Computed values

| compound | space group | system | functional | a-axis length [angstrom] | lattice constant c [angstrom] | density [g cm⁻³] | average nearest-neighbor distance ⟨d_NN⟩ [angstrom] | ⟨d⟩ from the Zn site to its 12 NNs [angstrom] |
|---|---|---|---|---|---|---|---|---|
| ZnBi5 | P-62m | at 6 GPa | PBEsol | 5.791 | 5.356 | 11.85 | 3.211 | 3.285 |